compound, space group, system, theory, result
Ba2ZnSn intermetallic, P21/m, "Ge(Sn), on 1 of 8 sublattice sites", DFT-r2SCAN, computed energy gap between occupied and unoccupied states 0.000 eV
La2C2N4O, C2/c, "P(O), on 1 of 6 sublattice sites", vdW-DF-C09, computed energy gap between occupied and unoccupied states 0.583 eV
Mg2GeO4, I41/amd, "Ru(Ge), on 1 of 4 sublattice sites", optB88-vdW, computed energy gap between occupied and unoccupied states 0.657 eV
Hf2SeTe3, P-3m1, "Sb(Se), on 1 of 6 sublattice sites", rVV10, computed energy gap between occupied and unoccupied states 0.000 eV
indium aluminum phosphide In3Al5P8, R3m, "neutral Va(P) (site 3 of 8), 48-site supercell", DFT-HSE06, computed energy gap between occupied and unoccupied states 0.000 eV; largest local magnetic moment (spin contribution) 0.115 μ_B
PbTe2, Pa-3, -, DFT (LDA), computed energy gap between occupied and unoccupied states 0.000 eV
wurtzite InAs, P63mc, "Si substituting for In, 1 in 18", DFT-PBEsol, computed energy gap between occupied and unoccupied states 0.000 eV
Mg2SiO4, Cmc21, "Sb(Si), on 1 of 6 sublattice sites", DD-RSH-CAM, computed energy gap between occupied and unoccupied states 3.222 eV; net spin magnetisation per cell 1 μ_B; largest local magnetic moment (spin contribution) 0.331 μ_B
magnesium gold fluoride MgAuF5, P-1, -, r2SCAN+rVV10, computed energy gap between occupied and unoccupied states 2.779 eV
In5P4Sb, I-4m2, -, DFT-PBEsol, computed energy gap between occupied and unoccupied states 0.000 eV
hexagonal U3O8, -, "Hf(U), doped with 16.7% hafnium", HISS, computed energy gap between occupied and unoccupied states 4.399 eV; net spin magnetisation per cell 2 μ_B; largest local magnetic moment (spin contribution) 0.832 μ_B
In4GaP2Sb3, P1, "Al substituting for In (site 1 of 4), 1 in 16", DFT-PBEsol, computed energy gap between occupied and unoccupied states 0.000 eV